| crystal | symmetry | case | functional | result |
|---|---|---|---|---|
| Bi2S3 | R-3c, #167 | ε = +1.6% along [0001], all other strain components zero | HSE | lowest ω_opt(Γ) (< 0 if imaginary) 22.92 cm⁻¹ |
| CaZn2Ag2 | I4/mmm, #139 | - | PET-OMat-S (machine-learned potential) | lowest ω_opt(Γ) (< 0 if imaginary) 62.35 cm⁻¹ |
| Rb5AuI4 | I4/mmm, #139 | - | r²SCAN | lowest ω_opt(Γ) (< 0 if imaginary) 13.73 cm⁻¹; ⟨ε∞⟩ 2.796; direction-averaged n(0) 1.672; signed birefringence (nε − nω) -0.006 |
| Mg2LaAg | F-43m, #216 | - | HSE | lowest ω_opt(Γ) (< 0 if imaginary) 88.59 cm⁻¹ |